Computed values

Task: estimate the LAK on r2SCAN geometries result for an O atom (bonded to 2 In, 1 Ga and 1 Zn; 3.32 Å from the defect) at interstitial H (charge +1; as a hydroxyl; nearest metals Zn at 2.4 Å, Zn at 2.4 Å, In at 2.5 Å, In at 2.6 Å and Ga at 2.7 Å) in amorphous InGaZnO_x (In/Ga/Zn molar ratio 2/1/2) (remark: such values missed their lab check; a learned potential made the glass).
Answer: ¹⁷O quadrupole coupling constant (C_Q) 3.63 MHz

Q: What does HSE06 on r2SCAN geometries give for an O atom (bonded to 3 Ga; 3.23 Å from the defect) at an O vacancy (charge 0; the missing O was bonded to 3 Ga; nearest metals Ga at 1.4 Å, Ga at 1.6 Å, Ga at 2.6 Å, Ga at 3.3 Å and Ga at 3.3 Å) in amorphous Ga-Zn oxide (Ga:Zn = 5:1) (remark: such values missed their lab check; a learned potential made the glass; includes a lasting rearrangement of the glass)?
A: The ¹⁷O quadrupole coupling constant (C_Q) is 5.71 MHz.

Task: estimate the LAK on r2SCAN geometries result for an O atom (bonded to 3 In at 2.07 to 2.09 Å) in amorphous InGaZnO_x (In/Ga/Zn molar ratio 10/1/1) (melt-quench model no. 6, without defects) (remark: such values missed their lab check; a learned potential made the glass).
Answer: ¹⁷O quadrupole coupling constant (C_Q) 4.36 MHz

Q: What does HSE06 on r2SCAN geometries give for an O atom (bonded to 1 In and 2 Ga; 2.90 Å from the defect) at an O vacancy with one H 3.4 Å away (charge -1; as H on metal; the missing O was bonded to 3 In and 1 Ga; the metals nearest to the vacant site are In at 1.5 Å, In at 2.0 Å, Ga at 2.2 Å, In at 3.3 Å and Ga at 3.6 Å) in amorphous InGaO_x (In/Ga = 1/1) (remark: such values missed their lab check; a learned potential made the glass; metals trap two of the electrons, and in HSE06 such forms are almost never as stable as charge +1)?
A: The ¹⁷O quadrupole coupling constant (C_Q) is 5.16 MHz.

Q: What does LAK on r2SCAN geometries give for an O atom (bonded to 3 In and 1 Zn; 2.81 Å from the defect) at an O vacancy (charge 0; the missing O was bonded to 2 In, 1 Ga and 1 Zn; nearest metals Zn at 1.7 Å, Ga at 2.0 Å, In at 2.4 Å, In at 2.6 Å and Ga at 3.2 Å) in amorphous InGaZnO_x (In/Ga/Zn molar ratio 4/1/1) (remark: such values missed their lab check; a learned potential made the glass)?
A: The ¹⁷O quadrupole coupling constant (C_Q) is 4.33 MHz.

Q: What does HSE06 on r2SCAN geometries give for an O atom (bonded to 3 Ga; 2.92 Å from the defect) at interstitial H (charge +1; as a hydroxyl; nearest metals Ga at 2.4 Å, Ga at 2.4 Å, Ga at 2.6 Å, Ga at 2.7 Å and Ga at 3.4 Å) in amorphous-phase Ga$_{2}$O$_{3}$ (remark: such values missed their lab check; a learned potential made the glass)?
A: The ¹⁷O quadrupole coupling constant (C_Q) is 5.77 MHz.

Q: What does LAK on r2SCAN geometries give for an O atom (of a hydroxyl; neighbours Zn at 1.88 Å (which has 4 O), In at 2.11 Å (6 O); H at 0.980 Å; 0.98 Å from the defect) at interstitial H (charge -1; as a hydroxyl; nearest metals Zn at 2.3 Å, Ga at 2.5 Å, In at 2.7 Å, In at 3.0 Å and Ga at 3.1 Å) in amorphous InGaZnO_x (In/Ga/Zn molar ratio 2/3/1) (remark: such values missed their lab check; a learned potential made the glass; it may ionize in a larger cell; metals trap two of the electrons, and in HSE06 such forms are almost never as stable as charge +1; includes a lasting rearrangement of the glass; the sign means little, as η is near 1)?
A: The ¹⁷O quadrupole coupling constant (C_Q) is -5.59 MHz and the quadrupolar asymmetry is 0.94.

Q: What does r²SCAN give for an O atom (neighbours In at 2.11 Å (which has 6 O), In at 2.11 Å (4 O), In at 2.12 Å (5 O), In at 2.44 Å (6 O); 2.63 Å from the defect) at interstitial H (charge -1; as H on metal; nearest metals In at 1.8 Å, In at 1.9 Å, In at 3.0 Å, In at 3.4 Å and Zn at 3.7 Å) in amorphous InZnO_x (In/Zn = 2/1) (remark: such values missed their lab check; a learned potential made the glass; usually not the lowest form at this charge; includes a lasting rearrangement of the glass)?
A: The ¹⁷O quadrupole coupling constant (C_Q) is 3.24 MHz and the quadrupolar asymmetry is 0.51.

Task: estimate the r2SCAN with semicore states result for an O atom (bonded to 1 In and 3 Zn at 2.01 to 2.13 Å) in amorphous InGaZnO_x (In/Ga/Zn molar ratio 3/1/1) (melt-quench model no. 8, without defects) (remark: such values missed their lab check; a learned potential made the glass).
Answer: ¹⁷O quadrupole coupling constant (C_Q) 3.64 MHz

Q: What does r²SCAN give for an O atom (bonded to 2 In and 1 Ga; 2.54 Å from the defect) at interstitial H (charge +1; as a hydroxyl; nearest metals In at 2.6 Å, Ga at 2.6 Å, Ga at 2.7 Å, In at 2.9 Å and In at 2.9 Å) in amorphous InGaO_x (In/Ga = 3/1) (remark: such values missed their lab check; a learned potential made the glass)?
A: The ¹⁷O quadrupole coupling constant (C_Q) is 3.59 MHz and the quadrupolar asymmetry is 0.28.

Q: What does HSE06 on r2SCAN geometries give for an O atom (bonded to 1 In, 1 Ga and 1 Zn; 3.13 Å from the defect) at an O vacancy with one H 3.4 Å away (charge -1; as H on metal; the missing O was bonded to 3 In and 1 Zn; the metals nearest to the vacant site are Ga at 1.6 Å, In at 1.7 Å, In at 2.4 Å, Zn at 3.0 Å and In at 3.6 Å) in amorphous InGaZnO_x (In/Ga/Zn molar ratio 2/1/1) (remark: such values missed their lab check; a learned potential made the glass; metals trap two of the electrons, and in HSE06 such forms are almost never as stable as charge +1)?
A: The ¹⁷O quadrupole coupling constant (C_Q) is 4.83 MHz.

Q: What does HSE06 on r2SCAN geometries give for an O atom (bonded to 1 In and 3 Zn; 3.92 Å from the defect) at an O vacancy holding two H (charge 0; as two H on metals; the missing O was bonded to 1 In and 2 Zn; nearest metals Zn at 1.9 Å, In at 2.1 Å, Zn at 2.1 Å, Zn at 2.8 Å and Zn at 3.0 Å) in amorphous In-Ga-Zn oxide (In:Ga:Zn = 5:1:6) (remark: such values missed their lab check; a learned potential made the glass; includes a lasting rearrangement of the glass)?
A: The ¹⁷O quadrupole coupling constant (C_Q) is -2.02 MHz.

Task: estimate the r²SCAN result for an O atom (bonded to 2 In and 2 Zn; 3.28 Å from the defect) at an O vacancy with one H 3.2 Å away (charge -1; as H on metal; the missing O was bonded to 3 In and 1 Ga; the metals nearest to the vacant site are Zn at 1.4 Å, In at 1.8 Å, In at 2.3 Å, Ga at 3.0 Å and Ga at 3.5 Å) in amorphous InGaZnO4 of low density (5.53 g/cm³) (remark: such values missed their lab check; a learned potential made the glass; metals trap two of the electrons, and in HSE06 such forms are almost never as stable as charge +1; includes a lasting rearrangement of the glass).
Answer: ¹⁷O quadrupole coupling constant (C_Q) 2.73 MHz and quadrupolar asymmetry 0.88

Q: What does r²SCAN give for an O atom (bonded to 1 In and 2 Zn; to 2 In and 2 Zn without the defect; 2.03 Å from the defect) at an O vacancy (charge +2; the missing O was bonded to 2 In and 2 Zn; nearest metals In at 2.4 Å, In at 2.5 Å, Zn at 2.6 Å, Zn at 2.6 Å and Zn at 3.4 Å) in amorphous In-Zn oxide (In:Zn = 1:5) (remark: such values missed their lab check; a learned potential made the glass)?
A: The ¹⁷O quadrupole coupling constant (C_Q) is -3.06 MHz and the quadrupolar asymmetry is 0.41.

Task: estimate the HSE06 on r2SCAN geometries result for an O atom (bonded to 3 In; 2.54 Å from the defect) at an O vacancy holding one H (charge -1; as H on metal; the missing O was bonded to 4 In; nearest metals In at 1.9 Å, In at 2.2 Å, In at 2.4 Å, In at 2.4 Å and In at 3.4 Å) in amorphous In2O3 (remark: such values missed their lab check; a learned potential made the glass; it may ionize in a larger cell; metals trap two of the electrons, and in HSE06 such forms are almost never as stable as charge +1; includes a lasting rearrangement of the glass).
Answer: ¹⁷O quadrupole coupling constant (C_Q) 5.46 MHz

Q: What does LAK on r2SCAN geometries give for an O atom (bonded to 1 In and 2 Ga; 3.27 Å from the defect) at an O vacancy with one H 3.9 Å away (charge -1; as H on metal; the missing O was bonded to 2 Ga and 1 Zn; the metals nearest to the vacant site are Ga at 1.3 Å, Ga at 2.1 Å, In at 2.1 Å, Ga at 3.3 Å and Ga at 3.4 Å) in amorphous InGaZnO_x (In/Ga/Zn molar ratio 1/2/1) (remark: such values missed their lab check; a learned potential made the glass; metals trap two of the electrons, and in HSE06 such forms are almost never as stable as charge +1)?
A: The ¹⁷O quadrupole coupling constant (C_Q) is 5.85 MHz.